Computed values

- Sc2GaN3 [P4/mmm]: LDA (remark: doubtful: it includes the strain energy of another functional's geometry) enthalpy of formation -1.60 eV/atom
- monoclinic NbMo3S3Se2Te3 [Pm, no. 6], [100] axis strained uniaxially by +1.5%: PBE+D3(BJ) theoretical E_gap 0.00 eV
- orthorhombic VMnAl2B2 (vanadium manganese aluminum boride) [Amm2, no. 38]: PET-OMat-S (machine-learned potential) enthalpy of formation -0.44 eV/atom
- monoclinic Ge8SSe7 [Pm, no. 6], +3% biaxial strain parallel to (001): HSE06@PBE theoretical Eg (direct) 1.471 eV